Formula & Symmetry & Theory & Modulus of elasticity in shear [GPa] & Young's modulus of elasticity [GPa] \\
\hline
BaEu$_7$Er$_8$Te$_{16}$ (barium europium erbium telluride) & R-3m, no. 166 & r2SCAN+rVV10 & 32 & 79 \\
Cd2ZnTe3 & Cc & r2SCAN+rVV10 & 17 & 45 \\
Hf$_3$NbB$_4$ (hafnium niobium boride) & Amm2, no. 38 & r2SCAN & 183 & 428 \\
AlSiTe & R-3m, no. 166 & r2SCAN+rVV10 & 22 & 55 \\
Cu$_2$TeCl$_2$ & R3, no. 146 & r2SCAN+rVV10 & 12 & 31 \\
RhSi2O(PO4)3 & P321 & r2SCAN & 42 & 97 \\
CrMnSb2 & P-3m1 & r2SCAN & 37 & 93 \\
Cs4MgCl6 & R-3c & r2SCAN+rVV10 & 10 & 25 \\
Sn$_8$Be$_{16}$TcGe$_7$As$_{32}$ & P-4, no. 81 & r2SCAN & 50 & 122 \\
Li$_{17}$IrTa$_{18}$O$_{36}$ (lithium iridium tantalum oxide) & P-3m1, no. 164 & r2SCAN & 84 & 217 \\
L10 MnGa & P4/mmm & r2SCAN & 67 & 165 \\
Ca2BiScO6 & P21/c & r2SCAN+rVV10 & 81 & 207 \\
Hf-Mo-Tl compound Hf$_2$MoTl & Fm-3m, no. 225 & r2SCAN & 38 & 106 \\
Ti-Cu compound Ti$_3$Cu$_2$ & I4/mmm, no. 139 & r2SCAN & 55 & 146 \\
BaY$_2$F$_8$ (barium yttrium fluoride) & C2/m, no. 12 & r2SCAN+rVV10 & 39 & 104 \\
HfNbN$_2$ (hafnium niobium nitride) & P4/mmm, no. 123 & r2SCAN & 151 & 389 \\
Au-Cd-Zn compound Au$_6$CdZn$_3$ & P2$_1$/m, no. 11 & r2SCAN & 22 & 63 \\
NiAs-type BiPt & P6$_3$/mmc, no. 194 & r2SCAN & 32 & 89 \\
double perovskite YSr$_2$SbO$_6$ & - & r2SCAN+rVV10 & 79 & 201 \\
AgIrS$_2$ (silver iridium sulfide) & P2$_1$/m, no. 11 & r2SCAN+rVV10 & 28 & 76 \\
La$_3$AlGe$_3$ (lanthanum aluminum germanide) & Imm2, no. 44 & r2SCAN+rVV10 & 43 & 108 \\
Sc$_4$CS$_2$ & Cmmm, no. 65 & r2SCAN & 65 & 158 \\
BaRhSb2 & Cmcm & PBEsol & 31 & 82 \\
Hf$_7$ReP$_{16}$O$_{56}$ & P1, no. 1 & r2SCAN & 37 & 76 \\
Nd-Ni-Rh compound Nd$_2$Ni$_2$Rh & Cmce, no. 64 & r2SCAN & 24 & 67 \\
Cu2MgSnTe4 & I-42m & r2SCAN+rVV10 & 19 & 51 \\
AgRb$_2$PS$_4$ & P-1, no. 2 & r2SCAN & 9 & 24 \\
Pr12Si5Se28 & P1 & r2SCAN+rVV10 & 27 & 70 \\
SiSe & Pnma, no. 62 & r2SCAN+D4 & 18 & 44 \\
Sc-In-Sn compound ScInSn & Cmcm, no. 63 & r2SCAN+rVV10 & 44 & 109 \\
Ag-Zn compound Ag$_4$Zn$_3$ & I4/mmm, no. 139 & r2SCAN+rVV10 & 32 & 87 \\
NaCN$_2$H & Pbcm, no. 57 & r2SCAN & 16 & 42 \\